{"formula": "amorphous Ga2O3-SnO2-ZnO (33.5 mol% ZnO and 24.2 mol% Ga2O3, balance SnO2)", "xc": "r²SCAN", "remark": "a learned potential made the glass", "ε(0)": 13.654}